Simulation summary

PBEsol on rescaled r2SCAN geometries predicts that one B atom captured by the Si monovacancy in zirconium disilicide (ZrSi$_{2}$) [Cmcm] (energetically preferred Si site, 2 Si in the coordination shell of B) (remark: not checked against measurements) has a binding energy E$_{b}$ between the vacancy and the B interstitial (zero-point vibrations omitted, positive if binding is favourable) of 3.07 eV and a B–vacancy binding energy (relative to interstitial B, positive for attraction, with r2SCAN ZPE correction) of 3.08 eV.